We ran rev-vdW-DF2 on a bilayer of H-WSTe (S-W-Te from the bottom) in AbA CbC stacking (sites labeled bottom to top, uppercase for anions and lowercase for cations) (remark: not checked against measurements; sensitive to the choice of valence shells) and found that its energy relative to AbA BaB stacking is 29.60 meV per unit cell and its interlayer spacing between the facing atomic planes is 3.346 Å.